Calculated properties

At the r2SCAN+rVV10 level, PdSeO3 in P21/m shows a shortest distance from Pd to its first shell of neighbours of 2.013 Å and a longest distance from Pd to its first shell of neighbours of 2.018 Å.